At the r2SCAN level, Er2NiSn6 (#65) shows a λ at the reflectance dip of 460 nm and a reflectivity at the dip wavelength of 54 %.
At the r2SCAN level, La2ScIr4Ge3 (#115) shows a λ at the reflectance dip of 670 nm and a reflectivity at the dip wavelength of 40 %.